* MgCu₂SiS₄ (I4̄2m), (100) surface plane, 8.1 Å film: PET-OMAD-S (machine-learned potential) surface formation energy 1.0 J/m2
* YZr₃ (P6₃/mmc): mBEEF DOS near EF (about ±0.2 eV) 0.828 states/eV per atom